crystal, symmetry, system, method, remark, result
Ta2NbV2C5, Cm, -, PBE, -, shortest center-to-vertex distance in the Ta coordination polyhedron 2.102 Å; longest Ta–neighbour distance in the first coordination sphere 2.316 Å
B2 ScRu, Pm-3m, -0.75% biaxial strain in the (001) plane, CHGNet 0.3.0 (machine-learned potential), without LO-TO splitting, top zone-centre optical mode 100 cm-1